With PBE+D3(BJ), we obtain for S (space group P3121) (+1.6% biaxial strain in the (11-20) plane) an ε⊥ (normal to the (112̄0) plane) of -1.816 %.

With DFT (PBE), we obtain for B₂NP (space group P3m1, no. 156) (+2% (112̄0) biaxial strain) an ε⊥ (normal to the (112̄0) plane) of -0.685 %.

With PBE+D3(BJ), we obtain for Sn₂S₃Se (space group P3m1, no. 156) (-3% (112̄0) biaxial strain) an ε⊥ (normal to the (112̄0) plane) of 1.355 %.

Calculations on rhombohedral aluminium carbide (+4.5% (112̄0) biaxial strain) with DFT (PBEsol) yield an ε⊥ (normal to the (112̄0) plane) of -2.007 %.

With r2SCAN meta-GGA, we obtain for PtRu (space group P6̄m2, no. 187) (-1.5% (112̄0) biaxial strain) an ε⊥ (normal to the (112̄0) plane) of 1.823 %.

Calculations on SnGe (space group P6₃mc, no. 186) (+2.4% (112̄0) biaxial strain) with DFT (PBE) yield an ε⊥ (normal to the (112̄0) plane) of -1.267 %.

Calculations on HfZnO₃ (space group R3c, no. 161) (-1% (112̄0) biaxial strain) with DFT (PBE) yield an ε⊥ (normal to the (112̄0) plane) of 0.818 %.

Calculations on K₃ClI₂ (space group P3̄m1, no. 164) (-1.2% (112̄0) biaxial strain) with r2SCAN meta-GGA yield an ε⊥ (normal to the (112̄0) plane) of 0.992 %.